Simulation summary

At the LDA (VWN) level, a (100) film of TiSi (about 11 Å thick) (remark: doubtful) shows an electronic DOS in a window of about ±0.2 eV centered on the Fermi energy of 0.649 states/eV per atom.
According to HSE, HfS8Se4Sn4Zr [Cm, monoclinic] has a calculated electronic band gap of 1.31 eV.